compound, case, method, remark, result
bare Ru(0001) slab, "reaction [C5H6O2]H* + CoCp2 → [C5H6O2]Co(C5H5)* + CpH (CoCp2 = bis(cyclopentadienyl)cobalt) at a full inhibitor layer of acetylacetone (enol) (bound by Hacac → C5H7O2* + ½ H2; 2.5 per nm²), less one molecule per cell,, 1.57 nm² cell", r2SCAN+rVV10, "not checked against measurements; a structure isn't fully relaxed; from a constrained structure, not a true saddle", transition-state energy (relative to the separated reactants) 1.28 eV; activation barrier (from the adsorbed state) 2.40 eV
bare TiN(100), "reaction [C6H6N]* + TiI4 → I* + [C6H6N]TiI3* at a full inhibitor layer of aniline (bound by aniline → C6H6N* + ½ H2; 4.5 per nm²), 1.78 nm² cell", optB88-vdW//r2SCAN+rVV10, "not checked against measurements; a higher saddle may lie on the way; from a constrained structure, not a true saddle", transition-state energy (relative to the separated reactants) 1.66 eV; activation barrier (from the adsorbed state) 2.29 eV
amorphous HfO2 with 6.7 OH/nm², "reaction O-H* + Hf(NEtMe)4 → O-Hf(NEtMe)3* + HNEtMe (Hf(NEtMe)4 = tetrakis(ethylmethylamido)hafnium) at a full inhibitor layer of ethanol (bound by EtOH + OH* → C2H5O* + H2O; 5.9 per nm²), less one molecule per cell,, 1.19 nm² cell", ωB97M-V//r2SCAN+rVV10, not checked against measurements; one patch of a glass that a learned potential made, "transition-state energy (relative to the separated reactants) 1.09 eV; shift of the transition-state energy by the inhibitor (inhibited less uninhibited surface, each at its best site) 3.34 eV; reaction energy (from the separated reactants to the adsorbed products) 0.01 eV; reaction energy (from the separated reactants to the separated products) 0.13 eV"
bare Cu(111) slab, "reaction Si2Cl6 → Si(SiCl3)Cl2* + Cl* at a full inhibitor layer of aniline (bound by aniline → C6H6N* + ½ H2; 5.4 per nm²), less one molecule per cell,, 1.48 nm² cell", rev-vdW-DF2//r2SCAN+rVV10, not checked against measurements, "transition-state energy (relative to the separated reactants) 1.56 eV; activation barrier (from the adsorbed state) 1.87 eV; shift of the transition-state energy by the inhibitor (inhibited less uninhibited surface, each at its best site) 1.30 eV; reaction energy (from the separated reactants to the adsorbed products) -0.35 eV"
(110) face of tungsten with a half monolayer of atomic oxygen adsorbed in threefold hollow positions (2×1 periodicity), "reaction HfCl4 → HfCl3* + Cl* at a full inhibitor layer of aniline (bound by aniline → C6H6N* + ½ H2; 3.5 per nm²), 1.70 nm² cell", rev-vdW-DF2//r2SCAN+rVV10, not checked against measurements; the top may be a constrained point on the way into the layer, transition-state energy (relative to the separated reactants) 1.24 eV; activation barrier (from the adsorbed state) 1.57 eV
wurtzite-type CoO(0001) surface with a bridging OH coverage of 5.7 nm⁻² (model of the native oxide of Co), "reaction O-[C3H9Si]* + Hf(NMe2)4 → O-Hf(NMe2)3* + [C3H9Si]NMe2 (Hf(NMe2)4 = tetrakis(dimethylamido)hafnium) at a full inhibitor layer of (dimethylamino)trimethylsilane (bound by SiMe3(NMe2) + H* → SiC3H9* + C2H7N; 2.8 per nm²), less one molecule per cell,, 1.40 nm² cell", rev-vdW-DF2//r2SCAN+rVV10, not checked against measurements; this method nearly closes the oxide's gap, transition-state energy (relative to the separated reactants) 0.50 eV; activation barrier (from the adsorbed state) 0.70 eV; reaction energy (from the separated reactants to the adsorbed products) -0.08 eV; reaction energy (from the separated reactants to the separated products) -0.77 eV
amorphous SiO2 with 4.1 OH per nm², "reaction O-[C6H15Si]* + Ru(EtCp)2 → O-Ru(EtCp)* + [C6H15Si]EtCp (Ru(EtCp)2 = bis(ethylcyclopentadienyl)ruthenium) at a full inhibitor layer of (tert-butyl)(dimethylamino)dimethylsilane (bound by SiMe2(tBu)(NMe2) + H* → SiC6H15* + C2H7N; 2.1 per nm²), less one molecule per cell,, 1.45 nm² cell", rev-vdW-DF2//r2SCAN+rVV10, "not checked against measurements; from a constrained structure, not a true saddle; one patch of a glass that a learned potential made; the slab has a lower form", transition-state energy (relative to the separated reactants) 4.22 eV; activation barrier (from the adsorbed state) 5.02 eV
(110) face of molybdenum with a half monolayer of atomic oxygen adsorbed in threefold hollow positions (2×1 periodicity), "reaction Ru(EtCp)2 → C14H17Ru* + H* (by C-H scission, on the surface's metal atoms; Ru(EtCp)2 = bis(ethylcyclopentadienyl)ruthenium) at a full inhibitor layer of (dimethylamino)trimethylsilane (bound by SiMe3(NMe2) → SiC3H9* + C2H6N*; 1.1 per nm²), less one molecule per cell,, 1.82 nm² cell", rev-vdW-DF2//r2SCAN+rVV10, not checked against measurements, "transition-state energy (relative to the separated reactants) -0.13 eV; activation barrier (from the adsorbed state) 0.85 eV; shift of the transition-state energy by the inhibitor (inhibited less uninhibited surface, each at its best site) 0.10 eV; reaction energy (from the separated reactants to the adsorbed products) -0.91 eV"
uncovered cubic TaN(100) in a distorted form, "reaction HfCl4 → HfCl3* + Cl* at a full inhibitor layer of ethanol (bound by EtOH → C2H5O* + ½ H2; 7.8 per nm²), 1.54 nm² cell", r2SCAN+rVV10, "not checked against measurements; from a constrained structure, not a true saddle; its electronic state is in doubt; the ideal slab's distortion is peculiar to this cell", transition-state energy (relative to the separated reactants) 3.14 eV; activation barrier (from the adsorbed state) 3.52 eV
bare Rh(111), "reaction [C5H14NSi]* + Hf(NMe2)4 → NMe2* + [C5H14NSi]Hf(NMe2)3* (Hf(NMe2)4 = tetrakis(dimethylamido)hafnium) at a full inhibitor layer of (dimethylamino)trimethylsilane (bound by SiMe3(NMe2) → SiC5H14N* + ½ H2; 2.0 per nm²), 0.99 nm² cell", optB88-vdW//r2SCAN+rVV10, "not checked against measurements; from a constrained structure, not a true saddle; its electronic state is in doubt; r2SCAN+rVV10's magnetism here may be an artefact", transition-state energy (relative to the separated reactants) 2.81 eV; activation barrier (from the adsorbed state) 4.07 eV
amorphous Al2O3 with 7.2 OH per nm², "reaction Mo(CO)6 → Mo(CO)5* + CO at a full inhibitor layer of octylphosphonic acid (bound by OctPO3H2 → OctPO3H2*; 4.5 per nm²), less one molecule per cell,, 1.11 nm² cell", optB88-vdW//r2SCAN+rVV10, not checked against measurements; a higher saddle may lie on the way; an unconfirmed saddle; one patch of a glass that a learned potential made; the reference layer relaxed to a lower form; the slab has a lower form, transition-state energy (relative to the separated reactants) 1.56 eV; activation barrier (from the adsorbed state) 2.40 eV